Computed values

Q: What does rev-vdW-DF2 give for atomic B on the Al-terminated γ-TiAl(110) surface (indices of the four-atom cell, 1.5 B atoms/nm², most stable site)?
A: The height of the boron atom over the uppermost atoms of the pristine surface is 0.30 Å, the B–Al nearest-neighbour distance is 2.12 Å, the B–Ti nearest-neighbour distance is 2.13 Å and the net charge on boron (Bader partitioning) is -1.89 e.

Task: estimate the rev-vdW-DF2 result for subsurface interstitial B under the stepped Ru(10-15) surface (1.0 B atoms/nm², most stable site 2.15 to 4.3 Å deep).
Answer: height of the boron atom over the uppermost atoms of the pristine surface -5.09 Å, B–Ru nearest-neighbour distance 2.02 Å and net charge on boron (Bader partitioning) -0.04 e